Calculated properties

## La₂O₃Te [No. 35]
HSE06 results
calculated band gap: 2.7 eV